DFT results

rev-vdW-DF2 predicts that a bilayer of ZrSSe (S-Zr-Se from the bottom) sliding from AbC AbC to AbC BcA stacking (atomic planes listed from the bottom, A/B/C for anions and a/b/c for cations) (remark: not checked against measurements; sensitive to the choice of valence shells) has an E_bind in the AbC AbC stacking of 19.80 meV Å⁻², a barrier for layer sliding away from the AbC AbC registry of 34.33 meV per unit cell, an energy barrier per unit area for interlayer sliding away from AbC AbC stacking of 2.876 meV Å⁻², an interlayer sliding barrier out of the AbC BcA stacking of 2.50 meV per unit cell and an interlayer shear strength τs out of AbC AbC stacking of 511 MPa.
optB86b-vdW on r2SCAN geometries predicts that dissolved Fe in Au [Fm-3m] (remark: the same calculation in r2SCAN missed its lab check on differences between solutes) has an equilibrium activation energy for diffusion by the vacancy mechanism, relative to its most stable site of 1.44 eV.
DD-RSH-CAM predicts that lanthanum-site platinum in cubic lanthanum oxide (24d Wyckoff site with 6 oxygen neighbors, average site–O distance 2.45 Å) (remark: this charge state isn't settled) has a dNN(Pt–O) at q = +5 of 1.91 Å, a Pt displacement from the ideal lattice site, charge state +5 of 0.14 Å, a dNN(Pt–O) at q = +3 of 1.90 Å, a Pt displacement from the ideal lattice site, charge state +3 of 0.09 Å, a dNN(Pt–O) at q = +2 of 1.96 Å and a Pt displacement from the ideal lattice site, charge state +2 of 0.04 Å.
RPBE//r2SCAN+rVV10 gives the reaction Sn(OCH3)* + F* + CH3OH(g) → Sn(OCH3)2* + HF(g) at a top Sn atom (originally bonded to 5 O and 1 F) on SnO2(110) (rutile, fluorinated, F coverage 9.3 nm⁻²) (periodic surface cell, 1.29 nm² in area) (remark: not checked against measurements; a state may be metastable; its electronic state is in doubt; sensitive to the slab's thickness) a ΔE_rxn for the ligand-uptake step of 2.21 eV.